Calculated properties

Crystal & Space group & System & Functional & Remark & Result \\
\hline
alpha-Al$_2$O$_3$ & R$\bar{3}$c & tungsten incorporated on the aluminum sublattice (W$_{Al}$), net spin moment: 3 μB for charge 0, 2 μB for charge -1 & HSE06 & a lower electronic state was found; a lower state was found; such energies were too low in their lab check & Franck-Condon photoionization energy for electron release from charge -1 2.42 eV; vertical emission energy for radiative hole capture at charge state -1 5.69 eV \\
the aqueous cleavage of the Si-O bond of SiF3-OHf(OH)3 (a cluster model of a silicate of Hf) by water (helped by H3PO4) & - & 3 further explicit waters, etchant at 1 mol/L, associative path & PBE0-D3(BJ)/SMD//B3LYP-D4 & this method missed its lab check; in ωB97M-V/SMD it lies below a neighboring minimum, so is no barrier from that side; includes the metal's uptake of water; the metal may hold too few waters; forms with a further bridge, which can be much lower, were left out & relative Gibbs energy of TS2 (hydrogen transfer, 25 °C, separated reactants as zero) -26.0 kJ mol⁻¹; Gibbs free energy of the fourth transition state (H transfer) relative to the separated reactants at 25 °C -16.8 kJ mol⁻¹ \\
intermediate in the gas-phase exchange of ligands between ReF$_6$ and AlI$_3$ to give ReF$_5$I and AlFI$_2$ & - & spin doublet, holding both the reactant bond and the product bond & ωB97X-D3(BJ) & - & ΔS with respect to the free reactants at 298 K and 1 bar -171.4 J/(mol K); Hirshfeld fragment charge (first reactant) -0.15 e; total spin population on the atoms of the first reactant 1.02 \\
bare monoclinic HfO2(-111) & - & etch step *HfCl + HCl(g) → *HfCl-Cl + H (on 1 O), where Cl is shared with Hf (HCl splitting its H-Cl bond; once the site has reacted with 1 HCl), 1.31 nm² cell & r2SCAN+rVV10 & not checked against measurements; other bonds change too; the product isn't quite the equation's & reaction energy from the separated reactants to the product -1.05 eV \\
4H-SiC & - & silver incorporated on the silicon sublattice (Ag$_{Si}$), 4H polytype, charge -2, spin 1/2, on the hexagonal site of Si, about C1 symmetry, nucleus: C with 3 Si at 1.81 to 1.84 Å and 1 Ag at 2.15 Å, with the most spin & HSE06 & - & smallest-magnitude principal value of the ¹³C hyperfine tensor 10.3 MHz; principal ¹³C hyperfine coupling constant of intermediate magnitude 10.5 MHz; largest-magnitude principal component of the carbon-13 HFC tensor 101 MHz; core contribution to A$_{iso}$(¹³C) -35.0 MHz \\
alpha-quartz SiO$_2$ & P3$_2$21 & magnesium–germanium complex (Mg$_{Si}$–Ge$_{Si}$), lowest-energy structure taken separately for each charge & HSE06 & depends on the cell's size; not checked against measurements & ΔE$_f$ (q = 0) at a hydrostatic volume change ΔV/V$_0$ = -1.5% 87 meV; ΔE$_f$ (q = 0) at a hydrostatic volume change ΔV/V$_0$ = +1.5% -89 meV; change in defect formation energy at -2% biaxial strain in the (001) plane for charge state 0 294 meV; change in defect formation energy at +2% biaxial strain in the (001) plane for charge state 0 -329 meV; formation enthalpy change of the defect in charge state 0 with uniaxial loading along [100] to -1% strain, preferred orientation 13 meV; formation enthalpy change of the defect in charge state 0 with uniaxial loading along [100] to +1% strain, preferred orientation -126 meV \\
zircon-type HfSiO$_4$ & - & vacancy–fluorine complex (Va$_{O}$–F$_{O}$), charge -2, spin 1/2, about Cs symmetry, nucleus: Si with 4 O at 1.64 to 1.70 Å, 2.74 Å from the atom with the most spin & DD-PBE0 on HSE06 geometries & - & site spin magnetisation (Voronoi-cell integration) -0.010 electrons \\
(0001) surface of β-Si$_3$N$_4$ covered with NH$_2$ (6.0 nm⁻²) and NH (6.0 nm⁻²) & - & reaction N-H* + LaCp3 → N-La(C5H5)2* + CpH (first ligand exchange), 1.50 nm² supercell & HSE06-D3(BJ)//r2SCAN+rVV10 with a ωB97M-V cluster correction & r2SCAN+rVV10 missed its lab check on barriers & transition-state energy above the adsorbed reactants 1.76 eV; E$_{TS}$ relative to the separated reactants 0.43 eV; backward activation energy from the adsorbed product complex 0.43 eV; overall E$_a$ (max. rise from any state to a later state, incl. desorption) 1.86 eV \\
one niobium atom incorporated on the silicon sublattice in the outermost plane of the silicon-terminated (011) face of IrSi & - & cell edges b₀ < a₀ < c₀ & rev-vdW-DF2 & this method missed its lab check on pure metals; reference state: a whole plane shifted sideways, so it may depend on the slab's size & E$_{segr}$ from a like site at 4.5 Å depth to this site (negative if exothermic) 0.25 eV \\
In-Zn-O in the amorphous phase (In:Zn at. ratio 1:5) & - & O atom (bonded to 4 Zn; 2.90 Å from the defect) at an O vacancy (charge 0; the missing O was bonded to 1 In and 3 Zn; nearest metals Zn at 1.7 Å, Zn at 1.9 Å, Zn at 2.0 Å, In at 2.6 Å and Zn at 3.1 Å) & HSE06 on r2SCAN geometries & such values missed their lab check; a learned potential made the glass; it may ionize in a larger cell & ¹⁷O C_Q 2.96 MHz \\
gaseous MoCp2 & - & name: bis(cyclopentadienyl)molybdenum & B2GP-PLYP-D3(BJ)//ωB97X-D3(BJ) & this method's mean absolute error is over its lab check's limit & EA_ad 0.76 eV \\
H$_2$ adsorbed on Ru(10$\bar{1}$5) precovered with p-cymene at 1.2 molecules per nm² & - & 1.69 nm² cell, cymene: p-cymene & rev-vdW-DF2 & an adsorbed state may be short-lived; it may split as it lands & nearest surface Ru distance from adsorbate H 1.72 Å; H–H bond length in the adsorbate 0.95 Å \\
CO on an initially clean (110) surface of RuO$_2$ & - & non-dissociative adsorption, θ = 0.85 nm⁻² & rev-vdW-DF2 & the same calculation in r2SCAN+rVV10 missed its lab check & adsorbate binding energy E$_b$ (more negative = stronger binding) -1.69 eV \\
pristine GaP(110) surface & - & etch step (*P)2(*PCl)GaCl → the surface without it + GaCl(g) (GaCl leaving; once the site has reacted with 1 Cl2), 1.25 nm² surface cell & HSE06-D3(BJ)//r2SCAN+rVV10 & not checked against measurements; it's only for a move to another site; the saddle may be that of another motion & activation energy E$_a$ 3.29 eV; backward barrier from the adsorbed product state 1.30 eV; overall activation barrier including product desorption (maximum energy increase from any state to a subsequent one) 3.36 eV \\
Si$_2$Cl$_6$(ad) → 2 SiCl$_3$(ad) on Si-terminated NbSi$_2$(10$\bar{1}$2), precovered with 3.9 Si per nm² & - & surface cell area 1.53 nm² & rev-vdW-DF2 & this method missed its lab check on clean surfaces' barriers; the search may have missed a lower arrangement of the layer; the clean surface's value is doubtful; DFT didn't follow the whole path; it binds differently on the clean surface & change in transition-state energy from the clean surface, with both energies relative to the gas 0.00 eV \\
amorphous Y2Si2O7 & - & one He atom, at one cell's bottleneck, in a ring of 3 Y, 3 Si and 6 O atoms, centred 1.92 Å from the nearest atom of the undisturbed glass, closest contact He to O 2.19 Å & PBE0-D3(BJ) on r2SCAN+rVV10 geometries & not checked against measurements; a learned potential made the glass & E$_a$ for permeation (highest transition state on the easiest route through the glass vs. the free gas) 0.79 eV; E$_a$ for diffusion (highest transition state on the easiest route through the glass vs. the most stable site) 0.76 eV \\
the aqueous half-reaction [WOF2(OH)(H2O)2] + H⁺ + e⁻ ⇌ [WF2(OH)2(H2O)2] & - & - & r2SCAN-D4/SMD//B3LYP-D4 with 12 explicit outer waters & the method's mean absolute error on like measurements is 0.30 V & standard potential E° vs. SHE -1.02 V \\
HfB$_2$ (hafnium boride) & P6/mmm & aluminum incorporated on the boron sublattice (Al$_{B}$), chemical potentials bounded by the elemental phases or spontaneous vacancy formation, competing compounds not considered & optB86b-vdW on r2SCAN geometries & not checked against measurements; may not be converged with the cell's size & Al impurity formation energy in the Hf-rich limit, referenced to bulk Al 2.24 eV; Al impurity formation energy in the B-rich limit, referenced to bulk Al 3.80 eV \\
bixbyite In2O3 & Ia-3 & Tc on In's site, charge +3, spin 1/2, on the In site with 6 O at a mean 2.19 Å, about C2 symmetry, nucleus: O with 1 Tc at 1.78 Å and 1 In at 2.40 Å, 1.78 Å from the atom with the most spin, mean of 2 alike & HSE06 & - & ¹⁷O A$_{iso}$ 0.92 MHz; A$_{dip}$(¹⁷O) (A∥ = A$_{iso}$ + 2A_dip) -5.44 MHz; site spin magnetisation (Voronoi-cell integration) -0.009 electrons; atomic p spin population ρ$_p$ (PAW sphere) -0.018 electrons \\
Nb-Al compound NbAl$_3$ & I4/mmm & sulfur diffusing interstitially, along the axis of minimum mobility, little anisotropy & RPBE + harmonic transition-state theory on rescaled r2SCAN geometries and vibrations & not checked against measurements; most of the impurity would be trapped at vacancies, so a measured diffusivity would be lower; reaching this path from the most stable site may cost more & log10 diffusivity (m²/s, T = 100 °C) -21.1; log10 diffusivity (m²/s, T = 400 °C) -14.0; log10 diffusivity (m²/s, T = 800 °C) -10.8; activation energy for diffusion from the Arrhenius slope at 400 °C 1.17 eV; common logarithm of the diffusion frequency factor D₀ in m²/s at 400 °C -5.2 \\
reaction AlH3(N(CH3)3)* → AlH3* + N(CH3)3* on Mo(110) precovered with 2.3 acac per nm² & - & 1.75 nm² cell, acac: acetylacetonate & optB88-vdW//rev-vdW-DF2 & the same calculation in rev-vdW-DF2 missed its lab check on clean surfaces' barriers; the layer has a lower arrangement that the search missed; the clean surface was searched harder than the layer; only an estimate, as no saddle converged; the clean surface's cell may differ in width & change in transition-state energy from the clean surface, with both energies relative to the gas 0.75 eV \\
BAs & F$\bar{4}$3m & In on B's site at the As core of the 30° Shockley partial, Burgers vector 1/6⟨112⟩, line along ⟨110⟩, glide plane (111), core structure: glide set, with its core atoms paired along the line, one defect per 13.5 Å of line & r2SCAN & this method missed its lab check in Si; the clean dislocation would itself be charged & binding energy to the dislocation in charge state 0 (positive = attractive) 1.28 eV \\
initially bare MgO(100), after adsorbing 11.4 HBr per nm² & - & removal of one surface atom as MgBr2(g), 1.41 nm² cell & RPBE//r2SCAN+rVV10 & not checked against measurements; a rebuilt layer, which a real surface needn't reach; an upper bound & lowest-energy removal cost among the sites examined, any ligands taken off the surface 0.73 eV \\
In-Ga-O in the amorphous phase (In:Ga at. ratio 1:5) & - & Ga atom (bonded to 4 O; 3.35 Å from the defect) at an O vacancy (charge +2; the missing O was bonded to 3 Ga; nearest metals Ga at 1.9 Å, Ga at 2.2 Å, Ga at 2.8 Å, Ga at 3.0 Å and Ga at 3.3 Å) & r2SCAN & such values missed their lab check; a learned potential made the glass; includes a lasting rearrangement of the glass & nuclear quadrupole coupling constant C_Q of ⁷¹Ga -25.3 MHz; EFG tensor asymmetry 0.59 \\
a-InGaZnO (In:Ga:Zn = 2:1:2) & - & Ga atom (neighbours O at 1.85, 1.85 and 1.86 Å; H at 1.61 Å; nearest metal In at 3.03 Å; 1.61 Å from the defect) at an O vacancy holding one H (charge +1; as H on metal; the missing O was bonded to 2 Ga and 1 Zn; nearest metals Ga at 1.7 Å, Zn at 2.1 Å, Ga at 2.8 Å, Zn at 2.9 Å and In at 3.4 Å) & LAK ΔSCF on r2SCAN geometries & not checked against measurements; a learned potential made the glass; includes a lasting rearrangement of the glass; without the cell's charged background, about 0.2 eV higher per unit of positive charge & Ga 2p XPS binding energy shift vs. the mean over Ga atoms in the defect-free film 0.51 eV \\
(Ca, Si)-codoped w-GaN with Ca on 16.7% and Si on 16.7% of cation sites & - & (0001) growth plane, 0% biaxial strain, one quasi-random Ga$_{32}$Ca$_8$Si$_8$N$_{48}$ simulation cell, free of domain walls & PBEsol & the same calculation in r2SCAN+rVV10 missed its lab check & substrate-clamped piezoelectric constant d$_{33}$,f in the out-of-plane direction 2.80 pm/V \\
gas-phase protolysis Rh(CH2CHCHCH2)Cp + CH$_3$CH$_2$OH → Rh(CH$_2$CHCHCH$_2$)(CH$_3$CH$_2$O) + CpH & - & - & transition-state theory with Eckart tunneling on ωB97M-V//ωB97X-D3(BJ) & this method missed its lab check on rates & decadic logarithm of the fraction of reactive collisions in the infinite-pressure limit at 100 °C -24.9; decadic logarithm of the fraction of reactive collisions in the infinite-pressure limit at 200 °C -20.7; decadic logarithm of the fraction of reactive collisions in the infinite-pressure limit at 300 °C -18.0; decadic logarithm of the fraction of reactive collisions in the infinite-pressure limit at 400 °C -16.1 \\
hexagonal La2O3 & P-3m1 & Mn on La's site, charge +1, spin 3/2, about Cs symmetry, nucleus: La with 7 O at 2.36 to 2.70 Å, 3.95 Å from the atom with the most spin, mean of 2 alike & PBEsol on HSE06 geometries & hardly checked against measurements for such a metal; this charge is never the stable one; the isotropic part lacks core polarization & isotropic hyperfine constant a$_{iso}$ of ¹³⁹La 0.33 MHz; lanthanum-139 axial hyperfine parameter b (with A∥ = a + 2b) -0.32 MHz \\
W(110) surface with a 1/2 ML (2×1) oxygen overlayer in threefold sites & - & Cl atom (in Cl3Ti; bonded to Ti) of the adsorbed product of the step TiCl4 → TiCl3* + Cl*, adsorption density 0.88 nm⁻² & r2SCAN ΔSCF on r2SCAN+rVV10 geometries & its lab check passed, but had no case like this; the product may have lower forms & Cl 2p3/2 binding energy (referenced to the Fermi level, calibrated to one measured line) 198.25 eV \\
hydrolytic cleavage of the silicon–oxygen bond of the SiO$_2$ model compound Si(OH)$_2$F-OSi(OH)$_3$ by H2O in an aqueous medium & - & no extra explicit H2O, [etchant] = 1 M, associative mechanism & ωB97M-V/C-PCM//B3LYP-D4 & this method missed its lab check; the change with temperature is unreliable & log10 of the Eyring rate constant per bond (s⁻¹) in pure water at 80 °C -7.5; log10 of the Eyring rate constant per bond (s⁻¹) in pure water at 160 °C -4.7 \\
amorphous In-Ga-Zn oxide (In:Ga:Zn = 1:3:6) & - & H atom (of a hydroxyl; nearest O at 0.969 and 2.52 Å; its O has Zn at 1.96 Å (which has 4 O), Zn at 2.01 Å (4 O)) at interstitial H (charge -1; as a hydroxyl; nearest metals Ga at 2.3 Å, Zn at 2.3 Å, Zn at 2.6 Å, Zn at 2.7 Å and Zn at 2.8 Å) & r2SCAN & such values missed their lab check, which had only other elements; a learned potential made the glass; metals trap two of the electrons, and in HSE06 such forms are almost never as stable as charge +1 & quadrupolar coupling C_Q(²H) 0.284 MHz; EFG tensor asymmetry 0.01 \\
SiF$_4$ + GeH$_3$ → SiF$_3$ + GeH$_3$F (abstraction, gas phase) & - & - & PBE0-D3(BJ)//ωB97X-D3(BJ) & the same calculation in ωB97M-V missed its lab check on activation energies & enthalpy barrier at 298 K with respect to the free reactants on the doublet potential energy surface 147.7 kJ mol⁻¹ \\